formula	symmetry	case	method	electronic density of states near the Fermi level (within about 0.4 eV) [states/eV per atom]
Hf2Ir5Pt	Pbam	neutral Ir vacancy (site 3 of 3), 32-atom cell	PBEsol	0.670